Calculated properties

r2SCAN+rVV10 predicts that the etch step (*N)2Si(OH)2 + H2O(g) → (*N)Si(OH)3 + *NH (H2O breaking the Si-N back bond; once the site has reacted with 1 H2O; the site also has a dative bond to *NH2) on β-Si₃N₄(0001) slab capped with 6.0 OH/nm² and 6.0 NH/nm² (periodic slab with a lateral area of 1.50 nm²) (remark: not checked against measurements; other bonds change too; the surface is metastable, as it has a lower form) has an energy change on forming the product from the separated reactants at the most favourable site identified of -1.94 eV. optB88-vdW//rev-vdW-DF2 gives the reaction Zr(CH3C(CH2)CH3)CpCl2* → ZrCpCl2* + CH3C(CH2)CH3* on Al-terminated D023-ZrAl3(110) (remark: this method puts whole depositions too far uphill; a bond is so stretched that an adsorbate may be little more than its pieces) a ΔE_rxn (species adsorbed separately) of -0.92 eV. optB88-vdW//rev-vdW-DF2 predicts that the reaction Al(N(CH3)2)(dmap)* → Al(N(CH3)2)* + dmap* on Al-terminated NiAl(100) (dmap: 1-dimethylamino-2-propoxide) (remark: this method puts whole depositions too far uphill) has a ΔE_rxn (species adsorbed separately) of 0.03 eV. rev-vdW-DF2 on r2SCAN+rVV10 geometries predicts that the reaction Si-O + HBr → Si-Br + H-O of one molecule with one Si-O bond in amorphous SiOₓ with x = 1.75 (modelled as Si40O70) (at one 1.63 Å bond picked for a low transition state, with the attacked Si bonded to 3 O and 1 Si, and the leaving O to 2 Si at an angle of 129° to the bond) (remark: the same calculation in r2SCAN+rVV10 missed its lab check on reaction energies; the glass is a bond-switching model) has a reaction energy relative to the gas-phase molecule and the pristine glass (negative = exothermic) of 0.14 eV.